[r2SCAN meta-GGA] monoclinic vanadium nickel antimonide (V3Ni5Sb5) (space group C2, monoclinic): E_f = -0.26 eV atom⁻¹
[r²SCAN+rVV10] monoclinic intermetallic Ba12RhPt5 (space group C2/m, monoclinic): E_f = -0.59 eV atom⁻¹
[r2SCAN meta-GGA] orthorhombic Co2SbP (space group Pmmn, orthorhombic): E_f = -0.24 eV atom⁻¹
[r2SCAN meta-GGA] NaRhF5 (space group C2/c): E_f = -2.13 eV atom⁻¹
[r2SCAN meta-GGA] orthorhombic molybdenum chromium silicide (MoCr2Si) (space group Ama2, orthorhombic): E_f = -0.17 eV atom⁻¹
[r2SCAN meta-GGA] Zn17In2 (space group R-3m): E_f = 0.07 eV atom⁻¹
[r²SCAN+rVV10] monoclinic potassium calcium tin chloride (KCaSnCl5) (space group C2/c, monoclinic): E_f = -2.03 eV atom⁻¹
[r2SCAN meta-GGA] monoclinic intermetallic La6RhIr3 (space group P2_1/m, monoclinic): E_f = -0.72 eV atom⁻¹
[r2SCAN meta-GGA] monoclinic Ba2GeO2S2 (space group P2_1/m, monoclinic): E_f = -2.21 eV atom⁻¹
[r2SCAN meta-GGA] La2BiAsO6 (space group Cmc21): E_f = -2.50 eV atom⁻¹
[r2SCAN meta-GGA] PbMgHgF6 (space group P-31c): E_f = -2.62 eV atom⁻¹
[r2SCAN meta-GGA] YRh3H6 (space group R32): E_f = -0.35 eV atom⁻¹
[r²SCAN+rVV10] monoclinic barium uranium cadmium arsenide (Ba2UCd2As4) (space group C2/m, monoclinic): E_f = -1.01 eV atom⁻¹
[r²SCAN+rVV10] LuMnInSe3 (space group Cmcm): E_f = -1.23 eV atom⁻¹
[r2SCAN meta-GGA] orthorhombic potassium magnesium rhenium nitride (KMg2ReN4) (space group Pmn2_1, orthorhombic): E_f = -0.70 eV atom⁻¹
[r²SCAN+rVV10] monoclinic rubidium lithium plutonium bromide (RbLiPuBr5) (space group C2/c, monoclinic): E_f = -1.88 eV atom⁻¹
[r2SCAN meta-GGA] tetragonal yttrium scandium palladium oxide (YSc2PdO) (space group P4/mmm, tetragonal): E_f = -1.58 eV atom⁻¹
[r²SCAN+U] monoclinic copper cobalt fluoride (Cu2CoF9) (space group C2/m, monoclinic): E_f = -1.79 eV atom⁻¹
[r2SCAN meta-GGA] tetragonal RhSrBN (space group P4/nmm, tetragonal): E_f = -0.93 eV atom⁻¹
[r2SCAN meta-GGA] tetragonal intermetallic Ir3CuGa4 (space group I4/mmm, tetragonal): E_f = -0.34 eV atom⁻¹
[r2SCAN meta-GGA] Ba3Zn2Al2 (space group Pbcm): E_f = -0.17 eV atom⁻¹
[r²SCAN+rVV10] Li2UAt6 (space group P-31m): E_f = -0.98 eV atom⁻¹
[r²SCAN+rVV10] BaMgMnTe3 (space group Cmcm): E_f = -1.22 eV atom⁻¹
[r²SCAN+U] KVP4O12 (space group C2/m): E_f = -2.50 eV atom⁻¹